According to r2SCAN+rVV10, the etch step (*O)3Si(OH) + HF(g) → (*O)3SiF + H2O(g) (HF replacing OH) on amorphous SiO2 with 4.1 OH per nm² (at a site where one Si atom starts bonded to O at 1.60, O at 1.63, O at 1.64, O at 1.64 Å, 1.45 nm² cell) (remark: one patch of a glass that a learned potential made; one site of one small amorphous model; the surface is metastable, as it has a lower form) has a r(Si-F) at the TS, bond formed of 2.02 Å, a r(O-H) at the TS, bond formed of 1.12 Å, a fluorine-hydrogen distance in the transition-state geometry, for the bond that breaks of 1.25 Å, a silicon-oxygen distance in the transition-state geometry, for the bond that breaks of 1.77 Å and a lower bound on the imaginary-mode wavenumber of the transition state of 612 cm^-1.
At the r2SCAN+rVV10 level, the etch step (*Si)SiF3 + HF(g) → *SiH + SiF4(g) (HF breaking the last Si-Si back bond; once the site has reacted with 2 HF) on (2×1)-reconstructed Si(100) carrying one H on every dimer atom (surface unit cell of 1.18 nm²) shows a r(Si-F) at the TS, bond formed of 1.92 Å, a r(Si-H) at the TS, bond formed of 1.83 Å, a fluorine-hydrogen distance in the transition-state geometry, for the bond that breaks of 1.18 Å, a Si-Si distance at the transition state, a bond that the reaction breaks of 2.62 Å and a lower bound on the imaginary-mode wavenumber of the transition state of 986 cm^-1.